Computed values

When Ga5AlAs6 in C222 is calculated with r2SCAN0, the volume is 22.5 Å³/atom.